At the r2SCAN+SOC level, the C1 Hf2 N2 Ti1 (001) surface [I4/mmm, #139] (6.9 Å slab) shows an electronic density of states near the Fermi level (within about 0.2 eV) of 0.291 states/eV per atom. According to DFT-PBE, the Ni3 Pt1 (001) surface [C2/c, #15] (3.7 Å slab) has an electronic density of states near the Fermi level (within about 0.2 eV) of 1.682 states/eV per atom, a spin polarisation of the electronic states near the Fermi level of -76.47 % and a largest atomic spin magnetic moment of 0.880 μB. At the r2SCAN+D3(BJ) level, Na [P63/mmc] shows an electronic density of states near the Fermi level (within about 0.2 eV) of 0.445 states/eV per atom and an avg. Fermi velocity vF of 11.02 10⁵ m/s. At the vdW-DF-cx level, Ir1 Si2 Ti1 [Pmc21, #26] shows an electronic density of states near the Fermi level (within about 0.2 eV) of 0.609 states/eV per atom. At the r2SCAN+rVV10 level, Ag1 Ti2 [I4/mmm, #139] shows an electronic density of states near the Fermi level (within about 0.2 eV) of 0.607 states/eV per atom and an avg. Fermi velocity vF of 3.830 10⁵ m/s. At the DFT-r2SCAN level, the (100) surface of YPtGa3 [I-4m2] (8.1 Å film) shows an electronic density of states near the Fermi level (within about 0.2 eV) of 0.422 states/eV per atom. At the DFT-PBE level, B2 HfCo [Pm-3m, #221] shows an electronic density of states near the Fermi level (within about 0.2 eV) of 0.757 states/eV per atom, an avg. Fermi velocity vF of 4.000 10⁵ m/s and a largest atomic spin magnetic moment of 1.028 μB. According to DFT-PBE, the Al1 As1 In1 Sb1 (11-20) surface [R3m, #160] (7.9 Å slab) has an electronic density of states near the Fermi level (within about 0.2 eV) of 0.268 states/eV per atom. At the DFT-r2SCAN level, the Ge1 Si3 Ti2 (100) surface [C2, #5] (8.4 Å slab) shows an electronic density of states near the Fermi level (within about 0.2 eV) of 0.416 states/eV per atom. At the r2SCAN+rVV10 level, the Cr2 In1 (110) surface [I4/mmm, #139] (6.4 Å slab) shows an electronic density of states near the Fermi level (within about 0.2 eV) of 0.919 states/eV per atom. At the RPBE level, the (11-20) surface of CdSnAs2 [R-3m] (7.9 Å film) shows an electronic density of states near the Fermi level (within about 0.2 eV) of 0.453 states/eV per atom. According to vdW-DF-cx, the (111) surface of L12 Ni3Fe [Pm-3m] (8.2 Å film) has an electronic density of states near the Fermi level (within about 0.2 eV) of 0.869 states/eV per atom, a spin polarisation of the electronic states near the Fermi level of -67.87 % and a largest atomic spin magnetic moment of 2.915 μB. At the DFT-r2SCAN level, Ta2NbSi6 [C222] shows an electronic density of states near the Fermi level (within about 0.2 eV) of 0.344 states/eV per atom. According to DFT-PBE, the Cu1 Hf1 Zr1 (100) surface [I4mm, #107] (4.7 Å slab) has an electronic density of states near the Fermi level (within about 0.2 eV) of 1.313 states/eV per atom. According to DFT (LDA), the O4 Ti1 V1 (010) surface [Cmmm, #65] (13.0 Å slab) has an electronic density of states near the Fermi level (within about 0.2 eV) of 0.397 states/eV per atom, a spin polarisation of the electronic states near the Fermi level of 98.16 % and a largest atomic spin magnetic moment of 1.017 μB. At the DFT-PBE level, the Hf1 N2 Ti1 (11-20) surface [P-6m2, #187] (6.1 Å slab) shows an electronic density of states near the Fermi level (within about 0.2 eV) of 0.644 states/eV per atom. According to DFT-PBEsol, a thin (001)-oriented layer of As1 Cu1 S1 (~11 Å thick) has an electronic density of states near the Fermi level (within about 0.2 eV) of 0.421 states/eV per atom. At the DFT-PBEsol level, the (110) surface of B20 NiSi [P213] (9.5 Å film) shows an electronic density of states near the Fermi level (within about 0.2 eV) of 0.407 states/eV per atom. At the r2SCAN+SOC level, the Ag1 Al2 Cu1 (11-20) surface [P-6m2, #187] (4.3 Å slab) (remark: doubtful) shows an electronic density of states near the Fermi level (within about 0.2 eV) of 0.458 states/eV per atom. According to DFT-PBEsol, a 2D slab of As1 Nb1 S4 [Cm, #8] (2-layer-thick film) (remark: doubtful) has an electronic density of states near the Fermi level (within about 0.2 eV) of 0.159 states/eV per atom. At the RPBE level, the fcc Cu (111) surface (6.2 Å slab) (remark: doubtful) shows an electronic density of states near the Fermi level (within about 0.2 eV) of 0.344 states/eV per atom. At the PW91 level, the Ti (110) surface [Fm-3m, #225] (5.7 Å slab) shows an electronic density of states near the Fermi level (within about 0.2 eV) of 1.785 states/eV per atom. According to DFT-r2SCAN, the Al (111) surface [Fm-3m, #225] (11.5 Å slab) has an electronic density of states near the Fermi level (within about 0.2 eV) of 0.407 states/eV per atom. At the DFT-PBEsol level, the Co2 Pd4 Si3 (010) surface [Amm2, #38] (20.6 Å slab) shows an electronic density of states near the Fermi level (within about 0.2 eV) of 0.624 states/eV per atom, a spin polarisation of the electronic states near the Fermi level of -28.73 % and a largest atomic spin magnetic moment of 0.761 μB. According to DFT (LDA), Gd1 Ge2 Y1 [Amm2, #38] has an electronic density of states near the Fermi level (within about 0.2 eV) of 0.531 states/eV per atom, an avg. Fermi velocity vF of 4.362 10⁵ m/s, a spin polarisation of the electronic states near the Fermi level of -4.67 % and a largest atomic spin magnetic moment of 7.264 μB. At the DFT-PBEsol level, the Ge2 Ni1 Ti1 (100) surface [Pmn21, #31] (5.8 Å slab) shows an electronic density of states near the Fermi level (within about 0.2 eV) of 0.794 states/eV per atom. At the DFT (LDA) level, the Si4 Ta1 Ti1 (110) surface [F222, #22] (4.1 Å slab) shows an electronic density of states near the Fermi level (within about 0.2 eV) of 0.682 states/eV per atom. According to DFT-PBEsol, Ge2 Si2 Ta1 Ti1 [C2, #5] has an electronic density of states near the Fermi level (within about 0.2 eV) of 0.291 states/eV per atom. At the DFT (LDA) level, the (010) surface of HfNbC2 [Pmmn] (9.1 Å film) shows an electronic density of states near the Fermi level (within about 0.2 eV) of 0.234 states/eV per atom. At the DFT-PBEsol level, the Ga1 S2 Se1 Ti2 (100) surface [C2, #5] (3.5 Å slab) shows an electronic density of states near the Fermi level (within about 0.2 eV) of 0.769 states/eV per atom. At the SCAN level, the 4H-Au (0001) surface [P63/mmc, #194] (4.8 Å slab) (remark: doubtful) shows an electronic density of states near the Fermi level (within about 0.2 eV) of 0.296 states/eV per atom. At the DFT (LDA) level, a 2D slab of Pb1 Se2 Sn1 Te1 [R3m, #160] (2-layer-thick film) shows an electronic density of states near the Fermi level (within about 0.2 eV) of 0.437 states/eV per atom.